* reaction Ru(cymene)(chd)* → Ru(cyclo[C(CH(CH3)2)CHCHC(CH2)CHCH])(chd)* + H* on Ru(0001) precovered with 5.7 NH per nm², 1.59 nm² cell, chd: 1,3-cyclohexadiene, cymene: p-cymene: optB88-vdW//rev-vdW-DF2 (remark: the same calculation in rev-vdW-DF2 missed its lab check on clean surfaces' barriers) activation barrier from the adsorbed reactant 0.94 eV
* reaction Mo(CH2CHCH2)Cp(CO)2* → Mo(CH2CHCH)Cp(CO)2* + H* on Mo(110) precovered with 11.4 H per nm², supercell area of 1.75 nm²: r²SCAN+rVV10//rev-vdW-DF2 (remark: the same calculation in rev-vdW-DF2 missed its lab check on clean surfaces' barriers; an adsorbed state may be short-lived) activation barrier from the adsorbed reactant 0.44 eV